Th5Pd2(20-1) slab (space group No. 15) by LDA → surface energy 1.30 J/m²
Hf7As4 (space group No. 12) by r2SCAN → formation energy -0.95 eV per atom
BaSnO2 (space group No. 14) by r2SCAN → calculated band gap 1.80 eV
Ca2Si5N8 (space group No. 9) by HSE06 → calculated band gap 4.69 eV; vs lab value: optical gap 4.44 eV (monoclinic)
Bi12FeTa3O28 (space group P1) by r2SCAN → shear modulus 54 GPa, Young's modulus 138 GPa
Th2Ge3 (space group Immm) by r2SCAN → formation energy -0.72 eV per atom
Cs2Cd3Te4 (space group No. 72) by G0W0@r²SCAN (with r²SCAN's spin-orbit coupling added) → calculated least direct gap by G0W0 with spin-orbit coupling 2.76 eV, calculated excess of the least direct gap over the band gap by G0W0 with spin-orbit coupling 0.00 eV
Li6AuTl (space group No. 166) by r²SCAN+rVV10 → volume 16.5 Å³ per atom